Computed values

Br-loss channel forming SbBr2⁻ in DEA to gaseous SbBr3 by B2GP-PLYP-D3(BJ)//ωB97X-D3(BJ) (remark: not checked against measurements; a ground state's spin is unsure) -> thermochemical threshold energy at 0 K 0.79 eV
the gas-phase ion-pair formation e⁻ + Ru(CO)4(SMe2) → Ru(CO)4⁻ + Me2S⁺ + e⁻ by B2GP-PLYP-D3(BJ)//ωB97X-D3(BJ) (remark: not checked against measurements) -> thermochemical threshold energy at 0 K 7.82 eV
electron-attachment-induced cleavage of vapor-phase C3H6 into neutral CH3CCH2 and the atomic hydrogen anion, parent molecule: propene by CCSD(T)//ωB97X-D3(BJ) (remark: not checked against measurements) -> thermochemical threshold energy at 0 K 3.85 eV
gas-phase electron-impact dissociative ionization Ga(SiCl3)Cl2 + e⁻ → Cl⁺ + Ga(SiCl3)Cl + 2e⁻ by r2SCAN-D4//ωB97X-D3(BJ) (remark: not checked against measurements) -> thermochemical threshold energy at 0 K 17.18 eV
gas-phase reaction e + CrO → O⁺ + Cr + 2e by CCSD(T)//ωB97X-D3(BJ) (remark: not checked against measurements; some of this molecule's thresholds have a large triples correction) -> thermochemical threshold energy at 0 K 18.08 eV
dipolar dissociation (DD) channel e⁻ + GeOF2 → O⁻ + [GeF2]⁺ + e⁻ (gas phase) by B2GP-PLYP-D3(BJ)//ωB97X-D3(BJ) (remark: not checked against measurements) -> thermochemical threshold energy at 0 K 13.07 eV
gas-phase dissociative electron attachment e⁻ + GaMe3(AsH3) → GaMe3⁻ + AsH3 by r2SCAN-D4//ωB97X-D3(BJ) (remark: not checked against measurements) -> thermochemical threshold energy at 0 K 0.29 eV
gas-phase dissociative electron attachment e⁻ + InH2(NMe2) → InH2 + NMe2⁻ by CCSD(T)//ωB97X-D3(BJ) (remark: not checked against measurements) -> thermochemical threshold energy at 0 K 2.30 eV
the gas-phase dissociative electron attachment e⁻ + AsOBr2 → AsBr2⁻ + O by PBE0-D3(BJ)//ωB97X-D3(BJ) (remark: not checked against measurements; a ground state's spin is unsure) -> thermochemical threshold energy at 0 K 1.51 eV
gas-phase electron-impact dissociative ionization IrOBr2 + e⁻ → Br⁺ + IrOBr + 2e⁻ by r2SCAN-D4//ωB97X-D3(BJ) (remark: not checked against measurements; includes a large, rough spin-orbit shift) -> thermochemical threshold energy at 0 K 14.71 eV
O-loss channel forming Ru(OH)⁻ in DEA to gaseous RuO(OH) by CCSD(T)//ωB97X-D3(BJ) (remark: not checked against measurements; some of this molecule's thresholds have a large triples correction; a ground state's spin is unsure) -> thermochemical threshold energy at 0 K 4.31 eV
gas-phase dissociative ionization e⁻ + AlH2(tBu) → AlH(tBu)⁺ + H + 2 e⁻ by r2SCAN-D4//ωB97X-D3(BJ) (remark: not checked against measurements) -> thermochemical threshold energy at 0 K 9.91 eV
the gas-phase dissociative ionization e⁻ + AlMe(NH2)2 → Al(NH2)2⁺ + CH3 + 2 e⁻ by ωB97M-V//ωB97X-D3(BJ) (remark: not checked against measurements) -> thermochemical threshold energy at 0 K 10.24 eV
electron-attachment-induced cleavage of vapor-phase SiFCl2I into neutral SiCl2I and the atomic fluorine anion by B2GP-PLYP-D3(BJ)//ωB97X-D3(BJ) (remark: not checked against measurements) -> thermochemical threshold energy at 0 K 3.01 eV
the gas-phase ion-pair formation e⁻ + SiH2(NCO) → SiH2⁺ + NCO⁻ + e⁻ by r2SCAN-D4//ωB97X-D3(BJ) (remark: not checked against measurements) -> thermochemical threshold energy at 0 K 9.77 eV
gas-phase dissociative ionization e⁻ + SnCl3(NEtMe) → SnCl3⁺ + NEtMe + 2 e⁻ by PBE0-D3(BJ)//ωB97X-D3(BJ) (remark: not checked against measurements) -> thermochemical threshold energy at 0 K 11.03 eV
the gas-phase dissociative electron attachment e⁻ + Al(tBu) → Al + tBu⁻ by ωB97M-V//ωB97X-D3(BJ) (remark: not checked against measurements) -> thermochemical threshold energy at 0 K 2.65 eV
the gas-phase dissociative electron attachment e⁻ + HfF4(OH2) → HfF3(OH2) + F⁻ by PBE0-D3(BJ)//ωB97X-D3(BJ) (remark: not checked against measurements) -> thermochemical threshold energy at 0 K 3.60 eV
gas-phase ion-pair formation e⁻ + SnH(OMe) → Sn(OMe)⁺ + H⁻ + e⁻ by ωB97M-V//ωB97X-D3(BJ) (remark: not checked against measurements) -> thermochemical threshold energy at 0 K 8.33 eV
gas-phase dissociative ionization e⁻ + 1,3-C4H6 → CH2CHCCH2 + H⁺ + 2 e⁻, parent molecule: 1,3-butadiene by B2GP-PLYP-D3(BJ)//ωB97X-D3(BJ) (remark: this method's mean absolute error is over its lab check's limit) -> thermochemical threshold energy at 0 K 17.80 eV
the gas-phase dissociative electron attachment e⁻ + GeF4(NH3) → GeF3(NH3)⁻ (as loosely held pieces) + F by B2GP-PLYP-D3(BJ)//ωB97X-D3(BJ) (remark: not checked against measurements) -> thermochemical threshold energy at 0 K 1.93 eV
gas-phase dissociative ionization e⁻ + Ru(C4H6) → Ru + 1,3-C4H6⁺ + 2 e⁻, ligand: butadiene by CCSD(T)//ωB97X-D3(BJ) (remark: not checked against measurements; some of this molecule's thresholds have a large triples correction; an atom's spin-orbit lowering may be too small) -> thermochemical threshold energy at 0 K 11.50 eV
gas-phase dissociative ionization e⁻ + BCl3(OMe2) → BCl2(OMe2)⁺ + Cl + 2 e⁻ by B2GP-PLYP-D3(BJ)//ωB97X-D3(BJ) (remark: not checked against measurements) -> thermochemical threshold energy at 0 K 10.01 eV
the gas-phase dissociative ionization e⁻ + AlH2(NMe2) → AlH(NMe2)⁺ + H + 2 e⁻ by r2SCAN-D4//ωB97X-D3(BJ) (remark: not checked against measurements) -> thermochemical threshold energy at 0 K 10.29 eV